## diamond cubic Si, Sn_Si-V_Si complex, charge -1, spin 1/2, about C2h symmetry, nucleus: Si with 4 Si at 2.35 to 2.36 Å, 3.89 Å from the atom with the most spin, mean of 4 alike
PBEsol on HSE06 geometries results
remark: sensitive to the k-mesh
spin density integrated over the atom's Voronoi cell: 0.016 electrons

## 4H-SiC, Co_Si, 4H polytype, charge -1, spin 2, on the hexagonal site of Si, about Cs symmetry, nucleus: C with 4 Si at 1.88 to 1.89 Å, 4.75 Å from the atom with the most spin, mean of 3 alike
r2SCAN on HSE06 geometries results
remark: the ground state is unsure
spin density integrated over the atom's Voronoi cell: 0.021 electrons

## alpha-quartz SiO2, C_Si-Ge_Si complex, charge +1, spin 1/2, about C1 symmetry, nucleus: Si with 4 O at 1.61 to 1.62 Å, 4.17 Å from the atom with the most spin
HSE06 hybrid DFT results
spin density integrated over the atom's Voronoi cell: 0.000 electrons

## baddeleyite-type HfO2, C_O-Si_Hf complex, charge +3, spin 1/2, on the O site with 3 Hf at a mean 2.08 Å, about C1 symmetry, nucleus: Si with 4 O at 1.71 to 1.83 Å and 1 C at 1.84 Å, part of the defect, 1.84 Å from the atom with the most spin
r2SCAN on HSE06 geometries results
spin density integrated over the atom's Voronoi cell: 0.022 electrons